When Fe-doped, O-deficient tetragonal HfO2 (P42/nmc) with Fe on 12.5% of cation sites and compensating vacancies on 3.12% of O sites (zero external stress, random alloy modelled by one Hf28Fe4O62 SQS) is calculated with r2SCAN+rVV10 (remark: the tetragonal cell is distorted, and is tetragonal only on average), the mean Born effective charge of Fe is 3.50 e, the mean Born effective charge of Hf is 5.24 e and the mean Born effective charge of O is -2.59 e.